Calculated properties

LiBa2ReN4 in P21/m by r²SCAN => elastic constant (C46) 4.8 GPa
Ba2In3Ge2 in C2/m by r²SCAN => elastic constant (C46) 2.7 GPa
Ni2AgZn3 in P4/mmm by r²SCAN => elastic constant (C11) 216 GPa, elastic constant (C12) 81.5 GPa, elastic constant (C13) 126 GPa, elastic constant (C33) 150 GPa, elastic constant (C44) 71.7 GPa, elastic constant (C66) 52.6 GPa
triclinic silver dimolybdate by r²SCAN => elastic constant (C44) 15.4 GPa, elastic constant (C55) 19.7 GPa, elastic constant (C66) 16.7 GPa, elastic constant (C14) -2.6 GPa, elastic constant (C15) -3.2 GPa, elastic constant (C16) -8.6 GPa
SrZrSe3 in Pnma by r²SCAN+rVV10 => elastic constant (C11) 64.7 GPa, elastic constant (C12) 34.7 GPa, elastic constant (C13) 42.1 GPa, elastic constant (C22) 111 GPa, elastic constant (C23) 29.3 GPa, elastic constant (C33) 91.5 GPa
BaSrMg10 in Pmmm by r²SCAN => elastic constant (C11) 72.3 GPa, elastic constant (C12) 13.6 GPa, elastic constant (C13) 13.9 GPa, elastic constant (C22) 52.4 GPa, elastic constant (C23) 20.2 GPa, elastic constant (C33) 51.5 GPa
Ca5CoO6 in C2/m by r²SCAN+U => elastic constant (C11) 229 GPa, elastic constant (C12) 75.3 GPa, elastic constant (C13) 71.7 GPa, elastic constant (C22) 224 GPa, elastic constant (C23) 74.0 GPa, elastic constant (C33) 229 GPa
AgCu3In4Te8 in P1 by r²SCAN+rVV10 => elastic constant (C24) -6.9 GPa, elastic constant (C25) -0.1 GPa, elastic constant (C26) 0.0 GPa, elastic constant (C34) 7.1 GPa, elastic constant (C35) -0.1 GPa, elastic constant (C36) 0.0 GPa